Relaxed structures from a DFT study of randomly placed Hf atoms on Ta sites in Ta (Im-3m); 12.0 per 100 lattice sites

They can include metastable forms, forms that only their symmetry keeps from distorting, and reference structures, such as a clean host or a free molecule. Many lattices were held, and may come from another functional. Learned potentials proposed many of the starting structures, and made any amorphous part.

A periodic cell (24 Hf and 176 Ta atoms), relaxed in PBEsol with the lattice free:
200
Lattice="-3.3087 -6.6091 -13.1884 3.2966 -13.2138 6.595 -14.8213 -1.6562 4.9306" pbc="T T T"
Ta -3.374 -6.66 -13.123
Ta -4.978 -8.264 -11.545
Ta -6.589 -9.9 -9.89
Ta -3.347 -9.933 -9.929
Ta -6.599 -6.608 -9.889
Ta -3.402 -6.619 -9.901
Hf -1.723 -14.889 -8.264
Ta -8.171 -11.571 -8.252
Ta -1.707 -11.532 -8.266
Ta -11.565 -8.247 -8.282
Ta -8.213 -8.225 -8.28
Ta -4.972 -11.575 -8.243
Ta -14.758 -8.332 -8.249
Ta -4.954 -8.252 -8.228
Hf -1.701 -8.273 -8.247
Ta -4.967 -4.95 -8.23
Ta -6.626 -16.556 -6.565
Hf -13.17 -13.197 -6.642
Ta -9.886 -13.212 -6.616
Ta -6.612 -13.183 -6.566
Ta -16.49 -9.892 -6.573
Ta -13.163 -9.928 -6.581
Hf -9.855 -9.888 -6.586
Ta -6.611 -9.9 -6.598
Ta -3.367 -9.937 -6.574
Ta -13.177 -6.619 -6.599
Ta -9.872 -6.638 -6.589
Ta -6.6 -6.612 -6.612
Ta -3.335 -6.577 -6.562
Ta -3.322 -16.599 -6.526
Ta -3.326 -13.151 -6.525
Ta -14.834 -14.86 -4.955
Ta -4.987 -8.271 -4.972
Ta -1.664 -8.33 -4.976
Ta -8.209 -4.993 -4.983
Ta -4.989 -4.927 -4.975
Ta -1.685 -4.864 -4.954
Ta -8.123 -18.243 -4.891
Ta -4.979 -18.193 -4.923
Ta -1.671 -18.178 -4.929
Ta -4.966 -14.863 -4.946
Ta -1.756 -14.925 -4.946
Ta -11.571 -14.835 -4.907
Ta -8.166 -14.785 -4.944
Ta -14.838 -11.562 -4.949
Ta -11.512 -11.568 -4.894
Ta -8.214 -11.594 -4.919
Ta -4.97 -11.561 -4.938
Ta -1.743 -11.515 -4.941
Ta -14.74 -8.27 -4.926
Ta -11.547 -8.232 -4.91
Ta -8.209 -8.217 -4.91
Ta -16.529 -6.581 -3.359
Ta -9.9 -19.815 -3.302
Ta -6.571 -19.844 -3.282
Ta -13.165 -16.564 -3.316
Hf -9.851 -16.52 -3.305
Ta -6.595 -16.515 -3.288
Ta -3.338 -16.548 -3.289
Ta -0.051 -16.469 -3.265
Ta -13.162 -13.189 -3.34
Ta -9.864 -13.242 -3.289
Ta -6.586 -13.211 -3.285
Ta -3.325 -13.222 -3.3
Hf -0.014 -13.242 -3.303
Ta -0.084 -10.019 -3.313
Ta -13.144 -9.943 -3.312
Ta -9.864 -9.904 -3.305
Ta -6.6 -9.914 -3.307
Ta -3.336 -9.882 -3.298
Ta -13.129 -6.569 -3.329
Ta -9.873 -6.586 -3.307
Ta -6.589 -6.611 -3.292
Hf -3.295 -6.612 -3.291
Ta -6.62 -3.29 -3.314
Ta -3.344 -3.343 -3.33
Ta -14.833 -11.657 -1.683
Ta -11.478 -11.588 -1.707
Ta -8.232 -11.565 -1.658
Ta -1.743 -11.522 -1.652
Ta -8.245 -8.257 -1.653
Ta -5.029 -8.316 -1.659
Ta -1.551 -8.323 -1.665
Hf -14.84 -8.183 -1.671
Ta -11.495 -8.222 -1.676
Ta -14.812 -4.974 -1.671
Ta -5.027 -4.898 -1.653
Ta -1.59 -4.858 -1.655
Hf -1.68 -1.668 -1.669
Ta -11.483 -18.151 -1.62
Ta -8.205 -18.23 -1.624
Ta -4.955 -18.185 -1.649
Ta -14.886 -18.124 -1.595
Hf -14.803 -14.866 -1.646
Ta -11.569 -14.859 -1.644
Ta -4.959 -14.871 -1.647
Ta -1.747 -14.925 -1.648
Ta -8.198 -14.838 -1.618
Ta -4.959 -11.56 -1.649
Ta -11.544 -4.983 -1.637
Ta -8.208 -4.979 -1.614
Hf -13.173 -19.837 0.022
Ta -13.108 -16.617 -0.005
Ta -9.865 -16.513 -0.012
Ta -6.6 -16.532 -0.001
Ta -3.326 -16.529 -0.02
Ta -0.005 -16.502 -0.022
Ta -9.871 -13.226 -0.022
Ta -6.597 -13.212 -0.018
Ta -3.3 -13.221 -0.013
Hf -0.001 -13.225 -0.026
Ta -13.107 -13.14 0.01
Hf -13.174 -9.951 -0.005
Ta -0.014 -9.96 0.021
Ta -9.889 -9.92 -0.03
Ta -6.602 -9.921 -0.029
Ta -3.307 -9.887 -0.017
Ta -13.14 -6.578 0.007
Ta -9.873 -6.597 -0.011
Ta -6.583 -6.617 0.01
Hf -3.297 -6.612 -0.032
Ta -0.029 -6.563 0.016
Ta -9.888 -3.289 -0.037
Ta -6.588 -3.292 0
Ta -3.313 -3.345 0.028
Ta 0.044 -3.312 0.031
Ta -8.246 -18.206 1.602
Ta -11.525 -14.876 1.628
Ta -4.952 -14.863 1.567
Ta -1.652 -14.944 1.616
Ta -8.237 -14.844 1.599
Ta -11.432 -11.626 1.643
Ta -8.219 -11.569 1.629
Ta -4.988 -11.548 1.611
Ta -1.662 -11.503 1.618
Ta -8.235 -8.322 1.572
Ta -4.951 -8.336 1.627
Ta -14.915 -8.168 1.6
Ta -11.476 -8.214 1.579
Ta -14.776 -4.972 1.612
Ta -11.549 -4.917 1.615
Ta -8.238 -4.874 1.59
Ta -4.946 -4.89 1.638
Ta -4.941 -1.658 1.65
Ta -11.475 -18.156 1.661
Ta 1.657 -14.895 1.676
Ta 1.647 -11.591 1.692
Ta -1.633 -8.287 1.676
Ta -1.642 -4.931 1.657
Ta -8.208 -1.675 1.663
Ta -9.853 -13.271 3.246
Ta -13.128 -13.189 3.225
Ta 0.006 -9.994 3.23
Hf -13.227 -9.907 3.221
Ta -9.868 -9.865 3.237
Ta -3.327 -6.583 3.239
Ta -0.004 -6.523 3.239
Ta -13.096 -16.584 3.281
Ta -9.861 -16.518 3.279
Hf -6.585 -16.523 3.289
Ta -6.581 -13.232 3.294
Hf -3.281 -13.23 3.28
Ta -0.053 -13.189 3.259
Ta -3.317 -9.957 3.267
Ta -6.581 -9.916 3.291
Ta -13.163 -6.622 3.277
Hf -9.877 -6.603 3.305
Hf -6.596 -6.604 3.286
Ta -13.202 -3.285 3.289
Ta -9.876 -3.315 3.279
Ta -6.565 -3.3 3.311
Ta -11.534 -14.87 4.929
Ta -8.288 -14.862 4.933
Ta 1.649 -11.579 4.95
Ta -8.3 -11.548 4.87
Ta -4.901 -11.529 4.896
Ta -8.227 -8.374 4.928
Ta -4.861 -8.264 4.932
Hf -1.649 -8.262 4.936
Ta -11.6 -4.875 4.937
Ta -8.226 -4.835 4.927
Ta -4.905 -14.899 4.985
Ta -1.613 -14.907 4.971
Hf -11.496 -11.562 4.965
Ta -1.622 -11.534 4.969
Ta -11.57 -8.321 4.969
Ta -9.891 -16.516 6.571
Ta -9.845 -13.274 6.617
Hf -6.59 -13.195 6.592
Ta -3.283 -13.221 6.573
Ta -0.03 -13.19 6.631
Ta -13.228 -9.885 6.619
Ta -9.84 -9.862 6.613
Hf -6.553 -9.923 6.617
Ta -13.155 -6.608 6.58
Ta -11.526 -14.888 8.185
Ta -11.513 -11.567 8.153
Ta -8.231 -14.94 8.251
Ta -8.332 -11.557 8.257
Hf -9.91 -13.237 9.928

A periodic cell (24 Hf and 176 Ta atoms), relaxed in PBEsol with the lattice free:
200
Lattice="-0.0115 -6.6076 -13.1898 -13.1764 -6.6044 3.2844 -6.5974 13.2124 -6.5991" pbc="T T T"
Hf -8.242 4.925 -18.154
Ta -16.494 -0.002 -16.491
Ta -13.226 0.016 -16.46
Ta -9.861 0.021 -16.475
Ta -13.201 3.309 -16.475
Ta -6.551 3.268 -16.472
Ta -9.922 3.268 -16.443
Ta -6.577 6.631 -16.447
Ta -18.173 -1.626 -14.879
Ta -14.825 -1.615 -14.871
Ta -11.55 -1.647 -14.862
Ta -11.577 1.624 -14.864
Ta -8.211 1.617 -14.866
Ta -8.236 4.947 -14.941
Ta -11.568 4.993 -14.875
Ta -8.269 -1.622 -14.798
Ta -4.921 -1.62 -14.808
Ta -18.16 1.608 -14.832
Ta -14.82 1.634 -14.823
Ta -4.989 1.605 -14.815
Ta -16.485 -6.595 -13.206
Ta -13.263 -6.566 -13.167
Ta -9.877 -6.577 -13.171
Hf -16.479 -3.316 -13.218
Ta -13.217 -3.289 -13.218
Ta -9.917 -3.283 -13.198
Ta -6.594 -3.298 -13.191
Ta -3.285 -3.292 -13.187
Ta -16.48 -0.018 -13.205
Ta -13.206 -0.002 -13.215
Ta -9.915 0.025 -13.206
Ta -6.597 0.001 -13.188
Ta -3.318 -0.029 -13.214
Ta -16.492 3.303 -13.233
Ta -13.182 3.304 -13.193
Hf -9.886 3.32 -13.197
Ta -6.61 3.312 -13.197
Ta -9.843 6.543 -13.173
Hf -6.607 6.61 -13.19
Ta -6.58 9.864 -13.153
Ta -14.837 -8.267 -11.557
Ta -11.612 -8.204 -11.577
Ta -11.56 -4.97 -11.589
Ta -8.318 -4.997 -11.593
Ta -1.637 -4.98 -11.558
Ta -18.131 -1.651 -11.566
Ta -11.57 -1.616 -11.599
Ta -8.271 -1.568 -11.635
Ta -4.933 -1.612 -11.572
Ta -14.854 1.649 -11.579
Ta -18.099 1.686 -11.591
Ta -4.959 1.662 -11.554
Ta -14.857 4.93 -11.562
Ta -4.911 -8.306 -11.524
Ta -8.205 -8.221 -11.509
Ta -14.811 -4.969 -11.509
Ta -4.886 -4.964 -11.548
Ta -14.818 -1.616 -11.516
Ta -11.569 1.622 -11.547
Ta -8.217 1.626 -11.529
Ta -8.224 4.936 -11.46
Ta -4.913 4.924 -11.523
Ta -11.569 4.975 -11.5
Ta -8.254 8.266 -11.496
Ta -16.556 -3.299 -10.007
Ta -13.088 -3.283 -9.978
Hf -6.693 -3.294 -9.963
Ta -3.25 -3.342 -10.034
Ta -13.211 3.222 -9.983
Ta -13.181 6.673 -9.971
Ta -13.18 -9.913 -9.907
Hf -9.903 -9.924 -9.909
Ta -13.162 -6.647 -9.926
Ta -9.901 -6.623 -9.893
Ta -6.62 -6.625 -9.943
Ta -3.298 -6.605 -9.905
Hf -9.905 -3.282 -9.886
Ta -16.529 0.033 -9.932
Ta -13.162 0.038 -9.93
Ta -9.903 0 -9.898
Ta -6.622 0.019 -9.893
Ta -3.343 0.042 -9.944
Ta -16.519 3.282 -9.943
Ta -9.871 3.278 -9.944
Ta -6.583 3.303 -9.903
Ta -9.855 6.629 -9.901
Ta -6.584 6.607 -9.909
Ta -6.578 9.923 -9.895
Ta -3.353 3.301 -9.819
Ta -14.822 -8.244 -8.265
Hf -14.819 -4.92 -8.281
Ta -1.69 -4.919 -8.264
Hf -14.845 -1.664 -8.278
Ta -14.862 1.648 -8.267
Ta -11.555 1.672 -8.279
Ta -8.266 1.696 -8.293
Ta -4.913 1.702 -8.277
Ta -18.121 4.94 -8.26
Hf -11.576 4.928 -8.273
Ta -8.198 4.921 -8.287
Hf -14.835 4.958 -8.26
Ta -8.189 8.292 -8.282
Ta -11.564 -8.25 -8.237
Ta -8.218 -8.257 -8.237
Ta -11.579 -4.984 -8.239
Ta -8.249 -5.034 -8.192
Hf -4.933 -4.966 -8.226
Hf -4.894 -1.696 -8.226
Hf -1.669 -1.668 -8.236
Ta -11.591 -1.612 -8.23
Ta -8.283 -1.601 -8.17
Ta -18.097 1.683 -8.223
Ta -4.952 4.962 -8.238
Ta -4.956 8.245 -8.242
Ta -11.534 8.256 -8.243
Ta -9.947 0.061 -6.653
Ta -13.164 -9.936 -6.637
Ta -6.62 -6.662 -6.576
Ta -13.136 -6.622 -6.616
Ta -9.916 -6.642 -6.621
Ta -9.943 -3.325 -6.642
Ta -16.511 0.017 -6.583
Ta -13.193 0.042 -6.58
Hf -6.559 0.101 -6.595
Ta -13.253 3.17 -6.567
Ta -16.5 3.278 -6.571
Ta -9.825 3.265 -6.616
Ta -6.581 3.301 -6.583
Ta -3.284 3.32 -6.6
Ta -16.522 6.611 -6.565
Ta -6.604 6.592 -6.601
Ta -13.198 6.706 -6.55
Hf -9.824 6.658 -6.594
Ta -9.906 9.857 -6.648
Ta -6.545 9.879 -6.637
Ta -3.238 -3.351 -6.457
Ta -13.122 -3.286 -6.534
Ta -6.652 -3.334 -6.547
Ta -3.289 0.069 -6.527
Ta -11.544 -8.282 -4.961
Ta -14.832 -4.963 -4.974
Ta -11.578 -5.001 -4.985
Ta -8.252 -5.025 -5.038
Ta -4.919 -4.989 -4.997
Ta -14.84 -1.647 -4.967
Ta -11.564 -1.606 -4.958
Hf -8.316 -1.584 -4.95
Ta -4.882 -1.642 -4.959
Ta -18.119 4.947 -4.951
Ta -14.839 4.951 -4.953
Ta -4.905 4.984 -4.976
Ta -4.974 8.217 -4.992
Ta -1.631 -1.654 -4.94
Ta -14.869 1.648 -4.944
Ta -11.542 1.685 -4.949
Ta -8.309 1.67 -4.935
Ta -4.845 1.685 -4.92
Hf -11.569 4.925 -4.938
Ta -8.234 4.95 -4.944
Ta -14.771 8.202 -4.938
Ta -11.556 8.303 -4.909
Ta -8.188 8.299 -4.916
Ta -13.17 -6.599 -3.288
Ta -9.93 -6.595 -3.347
Hf -9.908 -3.416 -3.275
Ta -13.217 -3.325 -3.344
Hf -6.588 -3.319 -3.299
Ta -3.286 -3.302 -3.296
Ta -16.463 -0.006 -3.315
Ta -13.23 0.041 -3.346
Ta -3.261 -0.007 -3.294
Ta -9.943 0.115 -3.303
Ta -6.54 0.053 -3.273
Ta -16.481 3.308 -3.288
Ta -13.247 3.281 -3.272
Ta -9.858 3.312 -3.277
Hf -6.568 3.313 -3.274
Ta -3.279 3.326 -3.296
Ta -6.574 6.584 -3.307
Ta -14.817 -4.939 -1.652
Ta -4.863 -1.659 -1.665
Ta -14.819 -1.648 -1.658
Ta -8.283 -1.529 -1.715
Ta -14.815 1.618 -1.686
Ta -4.84 1.676 -1.651
Ta -8.202 -5.112 -1.621
Ta -11.63 -5.041 -1.642
Ta -1.635 -1.661 -1.629
Hf -11.585 -1.594 -1.649
Ta -1.642 1.648 -1.647
Ta -11.559 1.675 -1.646
Ta -8.308 1.676 -1.632
Ta -13.189 -6.637 -0.007
Ta -13.218 -3.335 0.014
Hf -9.856 -3.338 0.002
Ta -6.59 -3.293 -0.024
Hf -6.549 -0.001 -0.024
Ta -3.314 0.015 -0.031
Ta -11.608 -5.015 1.64
Ta -13.151 -6.583 3.253

A periodic cell (24 Hf and 176 Ta atoms), relaxed in PBEsol with the lattice free:
200
Lattice="0.0023 -6.5938 13.2011 -0.0109 -13.1931 -6.6032 16.4747 0.0097 0.0078" pbc="T T T"
Ta 13.158 -13.181 -6.588
Hf 3.343 -13.215 -6.49
Ta 16.401 -13.159 -6.482
Hf 8.229 -11.542 -4.952
Ta 11.488 -11.576 -4.893
Ta 4.981 -11.495 -4.886
Ta 14.8 -11.53 -4.924
Ta 1.648 -11.447 -4.931
Hf 0.03 -13.188 -3.307
Ta 3.29 -13.189 -3.306
Ta 9.883 -13.22 -3.262
Ta 13.178 -13.188 -3.303
Ta 3.302 -9.866 -3.263
Ta 13.169 -9.884 -3.293
Ta 16.465 -9.876 -3.262
Ta 9.894 -9.844 -3.256
Ta 6.603 -6.593 -3.271
Ta 9.872 -6.581 -3.281
Ta 13.17 -6.576 -3.262
Ta 6.56 -13.215 -3.246
Ta 6.581 -9.859 -3.242
Ta 3.329 -6.603 -3.245
Ta 16.446 -6.599 -3.225
Ta 4.929 -14.849 -1.652
Ta 8.215 -14.83 -1.66
Ta 11.499 -14.808 -1.7
Ta 14.829 -14.818 -1.664
Ta 8.231 -11.533 -1.654
Ta 11.524 -11.535 -1.664
Ta 1.685 -14.873 -1.644
Ta 1.697 -11.507 -1.625
Ta 4.934 -11.529 -1.648
Ta 14.79 -11.507 -1.637
Ta 1.66 -8.233 -1.634
Ta 4.947 -8.225 -1.628
Ta 8.237 -8.223 -1.64
Ta 11.519 -8.222 -1.642
Ta 14.812 -8.235 -1.625
Ta 1.617 -4.965 -1.62
Ta 4.996 -4.978 -1.594
Ta 8.25 -4.945 -1.626
Ta 11.511 -4.928 -1.633
Ta 14.797 -4.939 -1.617
Ta 9.898 -13.157 -0.051
Hf 13.176 -16.45 -0.046
Ta 0.019 -13.177 -0.049
Ta 3.301 -13.186 -0.027
Ta 13.156 -13.186 -0.014
Ta 6.559 -13.149 -0.038
Ta 0.05 -9.911 -0.048
Ta 3.307 -9.875 0.015
Ta 6.587 -9.882 -0.005
Ta 9.854 -9.882 -0.018
Ta 13.134 -9.905 -0.045
Ta 0.028 -6.567 -0.031
Ta 3.296 -6.591 0.008
Ta 6.604 -6.6 0.016
Ta 9.878 -6.586 0.01
Ta 13.127 -6.551 -0.016
Ta 3.333 -3.325 0.019
Ta 6.601 -3.314 0.04
Ta 9.877 -3.289 0.025
Ta 13.158 -3.294 0.019
Ta 16.441 -3.321 0.031
Ta 6.537 -0.029 0.013
Ta 1.687 -14.817 1.575
Ta 4.922 -14.815 1.592
Hf 8.255 -14.82 1.629
Ta 11.42 -14.845 1.642
Ta 14.861 -14.759 1.574
Ta 1.665 -11.543 1.633
Ta 4.94 -11.538 1.627
Ta 8.222 -11.545 1.631
Ta 11.493 -11.49 1.585
Ta 14.849 -11.514 1.575
Ta 11.506 -8.274 1.611
Hf 14.836 -8.258 1.603
Ta 1.638 -8.237 1.649
Ta 4.947 -8.234 1.637
Ta 8.229 -8.237 1.637
Ta 1.658 -4.946 1.647
Ta 11.484 -4.9 1.617
Ta 14.856 -4.898 1.62
Ta 4.954 -4.954 1.656
Ta 8.231 -4.945 1.655
Ta 1.649 -1.74 1.651
Ta 4.99 -1.698 1.72
Ta 14.79 -1.675 1.658
Ta 8.233 -1.643 1.67
Ta 11.528 -1.635 1.66
Ta 3.312 -16.465 3.249
Hf 16.443 -16.483 3.207
Ta 0.027 -13.188 3.198
Ta 3.358 -9.894 3.216
Ta 9.841 -9.909 3.247
Ta 9.844 -6.577 3.249
Hf 6.552 -16.587 3.279
Ta 13.18 -16.463 3.295
Ta 3.327 -13.222 3.271
Ta 6.506 -13.124 3.279
Ta 9.943 -13.1 3.288
Hf 13.134 -13.148 3.268
Ta 13.184 -9.971 3.283
Ta 6.591 -9.881 3.269
Ta 16.427 -9.94 3.254
Ta 3.321 -6.579 3.261
Ta 6.584 -6.607 3.288
Ta 0.01 -6.543 3.284
Hf 13.178 -6.507 3.304
Ta 0.015 -3.292 3.299
Ta 3.309 -3.314 3.297
Ta 6.596 -3.306 3.314
Ta 9.868 -3.287 3.289
Ta 13.171 -3.296 3.311
Ta 9.872 -16.567 3.355
Ta 11.529 -18.141 4.94
Ta 1.625 -14.855 4.949
Ta 11.474 -14.874 4.901
Ta 4.955 -14.849 4.931
Hf 1.634 -11.52 4.938
Ta 4.965 -11.504 4.915
Ta 8.206 -11.521 4.907
Hf 1.657 -8.271 4.942
Ta 8.23 -8.257 4.93
Ta 14.854 -8.271 4.947
Ta 4.94 -8.239 4.926
Ta 4.933 -4.964 4.926
Ta 8.216 -4.958 4.926
Ta 1.666 -4.95 4.932
Ta 14.924 -4.919 4.942
Ta 4.889 -18.154 4.961
Ta 14.822 -18.189 4.962
Hf 1.648 -18.133 4.955
Hf 8.219 -14.82 4.961
Hf 14.884 -14.768 4.997
Ta 14.861 -11.54 4.987
Ta 11.515 -11.428 4.953
Hf 11.494 -8.271 4.97
Ta 11.434 -4.957 4.952
Ta 8.224 -18.133 5.07
Ta 9.871 -3.298 6.5
Ta 6.498 -16.486 6.601
Ta 9.967 -16.47 6.628
Hf 13.133 -16.479 6.632
Ta 3.319 -16.431 6.641
Hf 3.338 -13.232 6.621
Ta 6.555 -13.161 6.629
Hf 9.929 -13.144 6.641
Ta 6.594 -9.891 6.58
Ta 9.829 -9.932 6.64
Ta 13.208 -9.915 6.635
Ta 16.35 -9.841 6.65
Ta 3.321 -6.586 6.6
Ta 6.588 -6.607 6.566
Ta 9.787 -6.612 6.597
Ta 13.253 -6.594 6.562
Ta 16.448 -6.573 6.615
Ta 0.021 -3.295 6.594
Ta 3.306 -3.311 6.577
Ta 6.554 -3.329 6.56
Ta -0.007 -16.488 6.693
Ta -0.006 -13.232 6.673
Ta 13.116 -13.137 6.657
Ta 3.43 -9.863 6.656
Ta 8.197 -8.285 8.222
Ta 11.54 -8.265 8.215
Ta 1.619 -8.225 8.224
Ta 5.004 -8.215 8.224
Ta 1.695 -4.996 8.212
Ta 4.904 -4.99 8.193
Ta 8.242 -4.956 8.158
Hf 11.532 -4.977 8.228
Ta 14.789 -4.997 8.241
Ta 4.98 -14.856 8.322
Ta 8.21 -14.857 8.29
Ta 1.626 -14.845 8.327
Ta 14.835 -14.794 8.309
Hf 1.589 -11.509 8.268
Ta 5.035 -11.549 8.274
Ta 8.202 -11.507 8.304
Ta 11.551 -11.488 8.328
Ta 14.818 -11.545 8.296
Ta 14.792 -8.229 8.261
Ta 11.53 -14.814 8.358
Ta 3.365 -6.62 9.842
Ta 16.41 -6.575 9.834
Hf 3.36 -9.885 9.922
Ta 6.601 -9.891 9.928
Ta 9.887 -9.875 9.923
Ta 13.174 -9.873 9.933
Ta 16.366 -9.875 9.922
Ta 6.606 -6.587 9.903
Hf 9.822 -6.628 9.939
Ta 13.182 -6.639 9.934
Ta 8.199 -8.292 11.616
Ta 11.553 -8.267 11.595
Hf 1.572 -8.218 11.568
Ta 5.031 -8.237 11.569
Ta 14.817 -8.224 11.585
Ta 9.916 -6.629 13.178
